r2SCAN ΔSCF on r2SCAN+rVV10 geometries run on bare Co(0001), F atom (in F5Mo; bonded to Mo, and to Co of the surface; one of 2 alike) of the adsorbed product of the step MoF6 → MoF5* + F*, coverage 1.19 per nm² (remark: its lab check passed, but had no case like this; the product may have lower forms) finished: F 1s binding energy (referenced to the Fermi level, calibrated to one measured line) = 683.90 eV
rev-vdW-DF2 with spin-orbit coupling run on 5-layer stack of WSe2 in AbA BcB CaC AcA BaB stacking, stacking written from the bottom layer up, anion sites capitalized (remark: not checked against measurements) finished: valence band maximum at the Γ point with respect to the top-surface vacuum level = -4.999 eV, share of the VBM partial charge density in layer 1 from the bottom = 2 %, share of the VBM partial charge density in layer 2 from the bottom = 17 %, share of the VBM partial charge density in layer 3 from the bottom = 41 %, share of the VBM partial charge density in layer 4 from the bottom = 33 %, share of the VBM partial charge density in layer 5 from the bottom = 7 %
rev-vdW-DF2 run on bond-breaking step HCOOH* → CHOH* + O* on fluorine-precovered molybdenum (110), 10.7 F nm⁻², 1.12 nm² of surface per periodic cell (remark: this method missed its lab check on clean surfaces' barriers; the layer rearranges into a higher form than its reference, and a lower one may exist; the layer has a lower arrangement that the search missed; the barrier may be far too high, as the top wasn't joined to the reactant; no saddle, as the path falls straight to the products) finished: E_max(proposed path) − E(adsorbed reactant) = 0.44 eV, proposed-path peak energy vs. separately adsorbed products = 1.53 eV
HSE06 run on monoclinic HfO₂ (P2₁/c, #14), Mn on the Hf site, net spin moment: 5 μB for charge +2, 4 μB for charge +1 (remark: the spin is unsure; from an extrapolated curve; such values missed their lab check) finished: reorganisation energy λ for q = +2, starting at the q = +1 equilibrium geometry = 0.89 eV, Huang–Rhys factor S for relaxation in charge state +2 from the geometry of charge state +1 = 28
HSE06 on r2SCAN geometries run on non-crystalline InGaZnO₄ formed by cooling at 3 kelvin per picosecond, O vacancy (charge +1; the missing O was bonded to 3 In; nearest metals In at 1.8 Å, In at 2.3 Å, In at 2.4 Å, Ga at 2.9 Å and Ga at 3.5 Å) (remark: not checked against measurements; a learned potential made the glass; it may ionize in a larger cell; this form is never the stable one in HSE06) finished: root-mean-square width of the entire electron spin resonance spectrum arising from indium, gallium and hydrogen hyperfine interactions = 484.2 mT, standard deviation of the complete electron paramagnetic resonance line shape from hyperfine coupling to all indium, gallium and hydrogen nuclei but the single largest contributor = 44.4 mT, participation ratio (PR) of the spin density as a fraction of a roughly 170-atom cell = 0.039
PBEsol on HSE06 geometries run on w-AlN, vacancy–O complex (V_N–O_N), charge -1, spin 1/2, about Cs symmetry, nucleus: N with 4 Al at 1.86 to 1.91 Å, 3.46 Å from the atom with the most spin, mean of 2 alike finished: isotropic hyperfine parameter A_iso of ¹⁴N = 22.2 MHz, dipolar hyperfine coupling T of ¹⁴N (A∥ = A_iso + 2T) = 2.35 MHz, e²Qq/h (¹⁴N) = 0.21 MHz, ∫(ρ↑ − ρ↓) dV over the atom's Voronoi cell = 0.055 electrons
HSE06 on r2SCAN geometries run on a-InZnO (In:Zn = 1:5), interstitial H (charge 0; as H on metal; nearest metals Zn at 1.7 Å, Zn at 2.2 Å, Zn at 2.6 Å, In at 2.6 Å and Zn at 2.6 Å) (remark: not checked against measurements; a learned potential made the glass; this form is never the stable one in HSE06) finished: root-mean-square width of the entire electron spin resonance spectrum arising from indium, gallium and hydrogen hyperfine interactions = 20.2 mT, standard deviation of the complete electron paramagnetic resonance line shape from hyperfine coupling to all indium, gallium and hydrogen nuclei but the single largest contributor = 9.7 mT, participation ratio (PR) of the spin density as a fraction of a roughly 150-atom cell = 0.039
ωB97M-V//ωB97X-D3(BJ) run on gas-phase ion-pair formation e⁻ + Ir(iPr-amd) → Ir⁻ + iPr-amd⁺ (rearranged) + e⁻, iPr-amd: N,N'-diisopropylacetamidinato (remark: not checked against measurements) finished: thermochemical threshold at 0 K = 7.21 eV
RPBE//rev-vdW-DF2 run on the reaction SiClF* → SiF* + Cl* on Si-terminated tetragonal WSi2(112) (remark: not checked against measurements; the surface itself rearranges) finished: reaction energy E_rxn, non-interacting separate adsorbates = -0.23 eV
r2SCAN + harmonic transition-state theory run on Mo₃Si (Pm3̄n, #223), diffusion of interstitial O, O₂ atmosphere at 1 bar, treated as a dilute solid solution with no compound precipitation (remark: not checked against measurements) finished: log10 permeability in atoms/(m·s) at 100 °C = -2.1, log10 permeability in atoms/(m·s) at 400 °C = 6.8, log10 permeability in atoms/(m·s) at 800 °C = 11.0
PBEsol + Boltzmann transport run on fcc Ir(100) dosed at random with Cl to 4.2 atoms/nm² and then annealed, 2-sample average, 118 Å² lateral cell (remark: the same calculation in r2SCAN missed its lab check) finished: complement of the specularity parameter, 1 - p (0 for specular scattering) = 0.708, thickness-normalized surface resistivity contribution, Δρ·t per surface, thick film = 5.20 μΩ cm nm
harmonic transition-state theory on RPBE//rev-vdW-DF2 run on hydrogen transfer from adsorbed BH₂N(C(CH₃)(NCH₃))(CH₃) to the Ru(0001) surface leaving adsorbed BHN(C(CH₃)(NCH₃))(CH₃) finished: log₁₀ of the forward rate constant k_f (s⁻¹) at 200 °C = 12.3, log₁₀ of the forward rate constant k_f (s⁻¹) at 300 °C = 12.5, log₁₀ of the forward rate constant k_f (s⁻¹) at 400 °C = 12.7, log10 of the reverse rate constant in s⁻¹ at 300 °C, per site at unit coverages = 10.8, log10 of the reactive sticking probability at 300 °C = 0.0
RPBE//rev-vdW-DF2 run on Ti(C2H4)I3 adsorbed on Al-terminated Al3Ti(110) (remark: the same calculation in rev-vdW-DF2 missed its lab check; some starts fell apart, so it may be short-lived) finished: formation energy (reference phases: Ti(s), CH₄(g), HI(g), H₂(g)) = -1.95 eV
r2SCAN run on MgNi₂Sn (Fm3̄m, #225) (remark: not checked against measurements) finished: Sn p contribution to the projected density of states at the Fermi level = 23 %
ωB97M-V//ωB97X-D3(BJ) run on gas-phase dissociative electron attachment e⁻ + Rh(CO)(CNMe) → Rh(CO) + CNMe⁻ (as loosely held pieces), CNMe: methyl isocyanide (remark: not checked against measurements) finished: thermochemical threshold at 0 K = 1.89 eV
ωB97M-V//ωB97X-D3(BJ) run on dissociative electron ionisation of an isolated AlH(OSiH₃) molecule into Al(OSiH₃)⁺, atomic hydrogen and 2 outgoing electrons (remark: not checked against measurements) finished: thermochemical threshold at 0 K = 10.27 eV
rev-vdW-DF2 run on the reaction cyclo[CH(SiCl3)CHCHCHCH]* → (Cp)* + SiCl3* on Si-terminated NiSi2(111) (remark: this method missed its lab check) finished: activation energy (E_a) relative to the adsorbed reactant state = 1.43 eV, transition-state energy relative to the gas-phase reactant = -0.06 eV
HSE06 run on O vacancy near the amorphous ZrO₂/amorphous Al₂O₃ interface, 4.2 Å deep in the a-ZrO₂ layer measured from interface 1, bonded to 3 Zr (remark: one site in one model; the glass itself may hold the carrier; a nearby site is lower; a lower state of another sort isn't counted; a lower structure may be missing; this method missed its lab check) finished: thermodynamic charge-state transition energy (+2/+1) measured from the valence band top of amorphous ZrO₂ = 4.22 eV, separation between the amorphous ZrO₂ conduction-band edge and the +2/+1 trap level, E_C − E_t = 0.85 eV, thermodynamic charge-state transition energy (+2/+1) measured from the valence band top of amorphous Al₂O₃ = 4.25 eV, separation between the amorphous Al₂O₃ conduction-band edge and the +2/+1 trap level, E_C − E_t = 1.19 eV
PBEsol on r2SCAN geometries run on monoclinic HfO2(001) between TiN(111) electrodes, model's 7 O atoms bonded to three Ti and one Hf in the monoclinic HfO2(001) in a stack (remark: atoms' shifts narrowly missed their lab check; one small model of the interface; the shift's zero is unsure by a few tenths of an eV) finished: average initial-state O 1s XPS shift from the mean binding energy in the monoclinic HfO₂(001) region 3–5.5 Å away from the metal = 0.40 eV, lowest value of the initial-state contribution to the O 1s binding energy shift, measured from the mean line in monoclinic HfO₂(001) at a distance of 3 to 5.5 Å from the metal = -0.09 eV, highest O 1s binding energy shift excluding final-state effects, measured from the average line 3 to 5.5 Å away from the metal in monoclinic HfO₂(001) = 0.57 eV
HSE06 run on diamond cubic Si, vanadium at an interstitial site finished: shortest V–Si separation, defect charge +2 = 2.47 Å, shortest V–Si separation, defect charge +1 = 2.47 Å, shortest V–Si separation, defect charge 0 = 2.36 Å
r2SCAN+rVV10 run on free-standing (011) slab of polar orthorhombic (Pca21) ZrO₂ with 8 cation layers, polar axis c, in-plane lattice relaxed, with areas as cut, with 1 × (OH⁻ added on the positive face and H⁺ added on the negative face) per 38 Å² cell (remark: not checked against measurements) finished: lower principal in-plane strain from the bulk's lattice (positive if tensile) = -2.36 %, higher principal in-plane strain from the bulk's lattice (positive if tensile) = 0.66 %, energy gained by relaxing the in-plane lattice = 12.5 meV per cation
transition-state theory on rev-vdW-DF2//r2SCAN+rVV10 run on clean Si(001) 2×1, reaction SiH3Cl(g) → SiH2Cl* + H* (dissociative adsorption; SiH2Cl goes to the Ge atom and H to the Si atom) at the two atoms of one dimer (bare Si and bare Ge), cell cross-section 2.36 nm² parallel to the surface (remark: r2SCAN+rVV10 missed its lab check on barriers) finished: decadic logarithm of the rate per available site in 1/s, from the gas phase over the barrier, at 1 Torr and 400 °C = 1.9, decadic logarithm of the rate per available site in 1/s, from the gas phase over the barrier, at 1 Torr and 600 °C = 1.9, decadic logarithm of the rate per available site in 1/s, from the gas phase over the barrier, at 1 Torr and 800 °C = 1.9, decadic logarithm of the rate per available site in 1/s, from the gas phase over the barrier, at 1 Torr and 1000 °C = 2.0, log₁₀ of the first-order rate constant for reaction from the adsorbed state, in s⁻¹, at 400 °C = 9.8, log₁₀ of the first-order rate constant for reaction from the adsorbed state, in s⁻¹, at 600 °C = 10.4
DD-PBE0 on HSE06 geometries run on alpha-quartz SiO₂ (P3₂21, #154), Re on the Si site, -1 charge state, S = 2, near-C2 symmetry (remark: the ground state is unsure) finished: spin population summed over all O atoms = 0.72 electrons, spin population summed over all Re atoms = 3.23 electrons, spin population summed over all Si atoms = 0.04 electrons
ωB97M-V//ωB97X-D3(BJ) run on gas-phase dissociation RhCp(CO)(PMe3) → Rh(CO)(PMe3) + Cp (remark: not checked against measurements) finished: bond dissociation energy at 0 K = 3.60 eV
optB88-vdW//rev-vdW-DF2 run on elementary step Ta(NH₃)Br* → Ta(NH₃)* + Br* on the N-terminated (101̄1) surface of ε-phase TaN (remark: this method puts whole depositions too far uphill) finished: reaction energy E_rxn, non-interacting separate adsorbates = 0.06 eV
r2SCAN+rVV10 run on amorphous Zr2Al2O7, reaction Zr-O + H2O → Zr-OH + H-O of one molecule with one Zr-O bond, at one 2.06 Å bond picked as typical, with the attacked Zr bonded to 8 O, and the leaving O to 3 Zr at angles of 111° and 121° to the bond, before the molecule comes (remark: a learned potential made the glass) finished: Bader atomic charge Q of the attacked zirconium centre = 2.62 e, AIM charge on the departing oxygen atom = -1.35 e
r2SCAN on HSE06 geometries run on β-Si₃N₄, N vacancy, charge -2, spin 1/2, on the N site with 3 Si at a mean 1.74 Å, about Cs symmetry, nucleus: N with 3 Si at 1.71 to 1.82 Å, 3.79 Å from the atom with the most spin, mean of 2 alike finished: e²Qq/h (¹⁴N) = -2.15 MHz, ∫(ρ↑ − ρ↓) dV over the atom's Voronoi cell = 0.053 electrons
ωB97M-V//r2SCAN+rVV10 run on amorphous Al₂O₃ film surface with an areal OH density of 7.2/nm², reaction O-H* + Ru(chd)(CO)3 → O-Ru(CO)3(chd·H)* (Ru(chd)(CO)3 = tricarbonyl(1,3-cyclohexadiene)ruthenium), cell footprint 1.11 nm² (remark: not checked against measurements; one patch of a glass that a learned potential made; the slab has a lower form) finished: ΔE_r for forming the adsorbed products from the non-interacting reactants = 0.04 eV
r2SCAN run on (224̄3)[11̄00] symmetric tilt grain boundary in hcp Ti (remark: r2SCAN puts another bulk phase lower; the boundary is a wide layer) finished: r_max of interstitial sites (site centre to nearest nucleus) = 2.10 Å
DD-PBE0 run on O_i in a-In-Ga-Zn-O (In:Ga:Zn = 3:2:1), peroxide configuration when the defect charge is 0, one O coordinated to In at 2.12 and 2.18 Å, the other to In at 2.19 and 2.25 Å, Fermi energy at the conduction band edge, relative to ½O₂ (remark: a learned potential made the glass; not checked against measurements, and a related check on crystals missed; one site in one model) finished: formation energy in charge state 0 = 0.62 eV, formation energy in charge state -2 = -1.31 eV
RPBE//rev-vdW-DF2 run on CH₂NC* dissociation to CH₂* + CN* on CoSi₂(111)-Si finished: activation energy (E_a) relative to the adsorbed reactant state = 1.05 eV
PBE0-D3(BJ)//ωB97X-D3(BJ) run on gaseous In(allyl)Me, name: (allyl)(methyl)indium (remark: not checked against measurements) finished: ionisation energy (vertical) = 6.68 eV, IP_ad = 5.90 eV, electron affinity (vertical) = 1.06 eV